DFT results

Within HSE06 ΔSCF on r2SCAN+rVV10 geometries, a surface Hf atom (bonded to 6 O, and to O of the adsorbate; 1.9 Å below the adsorbate-free surface's top heavy atom) beside the adsorbed product of the step O-Ta(NMe2)4* + H2O → O-Ta(NMe2)3(OH)* + HNMe2 (earlier: Ta(NMe2)5 binds at O-H and loses NMe2 as HNMe2) on hydroxylated (-111) face of monoclinic-phase HfO2 bearing 2.3 terminal and 2.3 bridging OH groups per square nanometer (surface coverage 0.76 nm⁻²) (remark: its lab check passed, but had no case like this; its calibration, in a metal, may not carry over; the product may have lower forms; less sure for a transition metal in a compound) is found to have a binding energy Eb of the hafnium 4f7/2 level with respect to the vacuum level of the surface without adsorbates (calibrated to one measured line) of 21.31 eV.
A Hf atom (bonded to 4 Cl, and to 2 O of the surface) of intact adsorbed HfCl4 on hydroxyl-covered α-Al2O3(0001) bearing 5.1 bridging and 5.1 terminal OH per nm² (surface coverage 0.73 nm⁻²) was studied in r2SCAN ΔSCF on r2SCAN+rVV10 geometries (remark: its lab check passed, but had no case like this; its calibration, in a metal, may not carry over; a bond of the surface opens; less sure for a transition metal in a compound), where its binding energy Eb of the hafnium 4f7/2 level with respect to the vacuum level of the surface without adsorbates (calibrated to one measured line) equals 23.62 eV.